Q: What does PBEsol give for K2PbCl4 (C2/m, No. 12)?
A: The average nearest-neighbor distance at the 7-coordinate K site is 3.207 angstrom.